- amorphous Al2O3 with 7.2 OH per nm², reaction O-H* + HfCl4 → O-HfCl3* + HCl (first ligand exchange), 1.11 nm² cell: ωB97M-V//r2SCAN+rVV10 (remark: not checked against measurements; one patch of a glass that a learned potential made; other bonds change too) adsorption energy before reaction (negative if bound) -2.79 eV, reaction energy (from the separated reactants to the separated products) -1.66 eV, reaction energy (from the separated reactants to the adsorbed products, before desorption) -1.92 eV, desorption energy of the gaseous product 0.26 eV